Calculated properties

Crystal  Symmetry  System  Functional  Remark  Result
Cu5Sn7  I4mm, No. 107  -  DFT-r2SCAN  -  ΔH_f 0.15 eV atom⁻¹
NdAg2Zn3  P6/mmm  -  DFT-r2SCAN  -  modulus of rigidity 40 GPa; Young's modulus 105 GPa
CoPt5  P4/mmm  neutral Co vacancy  DFT-r2SCAN  -  vacancy-induced Δμ_tot -3.05 μ_B
chalcopyrite MgSnSb2  -  -  DFT-HSE06  -  formation energy of the most stable exchange antisite pair 0.70 eV
ScGeTe4  Cmc21  -  r²SCAN+rVV10  -  bulk elastic modulus 26 GPa
Pb3TiO5  P21  -  DFT-r2SCAN  -  mass density 7.66 g/cm³; E_compound − E_competing phases 32 meV per atom; cohesive energy E_c 4.97 eV atom⁻¹
Ge2SiS6(011) surface  Ibam, No. 72  -  r²SCAN+rVV10  -  E_vac − E_CBM (semilocal DFT) 4.49 eV; depth of the valence band maximum below the vacuum level in semilocal DFT 6.50 eV
SmAgO2  R-3m  -  DFT-r2SCAN  -  modulus of rigidity 27 GPa; Young's modulus 75 GPa
Sc2NiGa3  Cm, No. 8  -  DFT-r2SCAN  -  surface energy γ of the lowest-energy face in its most stable termination 1.43 J m-2
Cs2SiAs2  Ibam  (010) surface  HSE06, as a correction to r²SCAN+rVV10  about 0.5 eV less on a face of like energy  ionisation energy calculated with HSE06 2.38 eV; E_vac − E_C (HSE06) 0.60 eV
Mg3In2S6  P-3m1, No. 164  -  the study of doping limits (r²SCAN+rVV10, against HSE06's band edges)  -  p-type Fermi-level pinning energy above the valence-band maximum 1.26 eV; n-type pinning energy below the CBM 0.33 eV
Cu16Zn7CrSn8S32  C2, No. 5  -  HSEsol  -  calculated energy gap 1.28 eV
1T-platinum disulphide  P-3m1, No. 164  -  DFT-r2SCAN  -  bulk elastic modulus 34 GPa
V6IrAs  Pm-3, No. 200  -  DFT-r2SCAN  -  ΔH_f -0.49 eV atom⁻¹
ordered As2Te0.75S2.25  P-1, No. 2  -  HSE06+D3  -  calculated E_g^dir 1.14 eV; calculated E_gap with SO coupling 1.00 eV; mass density 4.70 g/cm³; E_compound − E_competing phases 65 meV per atom
Sr6Ge5N2  Pmmn, No. 59  neutral nitrogen-site vacancy  DFT-r2SCAN  -  vacancy-induced Δμ_tot 0.00 μ_B
Ba2ScSbO6  Fm-3m  -  DD-RSH-CAM with spin-orbit coupling  -  calculated energy by which the lowest direct gap exceeds the band gap with the DD-RSH-CAM functional 0.01 eV
Li2BaGeTe4  I-42m, No. 121  -  DFT-r2SCAN  -  clamped-ion permittivity ε_∞ computed with the r2SCAN functional 6.51
CuAsTe(011) surface  Pnma, No. 62  -  RPBE  -  ΔE_H (RPBE) -0.05 eV; adsorption energy of OOH calculated with the RPBE functional 3.63 eV; ΔE(*H) − ΔE(*OOH) (GGA-RPBE) -3.68 eV
Pd5TlSb3(010) surface  Cmcm, No. 63  -  DFT-r2SCAN  -  specific surface energy 0.70 J m-2
Ba2MgSeO6  Fm-3m  (210) surface  DFT-r2SCAN  -  specific surface energy 1.01 J m-2
Zn16TcSi15O48  P1, No. 1  -  PBE0  the magnetic order is undecided  maximum local moment m_max 1.42 μ_B; μ_0M_s 0.03 T
MnGa4  Im-3m, No. 229  -  DFT-r2SCAN  -  bulk elastic modulus 89 GPa
GeSiTe3  P21/c  carriers: holes  HSE06 with spin-orbit coupling where it matters, at 300 K  -  density of states effective mass of holes calculated with the HSE06 hybrid functional 3.34 m_0